First-principles data

formula, symmetry, case, method, remark, top zone-centre optical mode [cm^-1]
cubic Al2CuNi, "Fm-3m, #225", -, LDA, without LO-TO splitting, 325
ZrC, Fm-3m, on the lattice of TaC, PBEsol, without LO-TO splitting, 575
hcp Y, P63/mmc, -, PBEsol, without LO-TO splitting, 153
cubic FeNbSb, "F-43m, #216", at 6 GPa, PBEsol, without LO-TO splitting, 287